Simulation summary

According to PET-OMat-S+D3(BJ) (machine-learned potential), a neutral Se vacancy defect (Vac_Se) (next to 3 Hf) in monoclinic Hf₂SnSe₆ (C2/m, no. 12) (27-atom cell, from the pure elements) has a defect formation energy of 2.41 eV. At the BLYP level, a neutral O vacancy defect (Vac_O) (site 3 of 3) in monoclinic magnesium metaniobate (P2₁/c, no. 14) (36-atom cell, from the pure elements) (remark: doubtful: it includes the strain energy of another functional's geometry) shows a defect formation energy of 5.90 eV.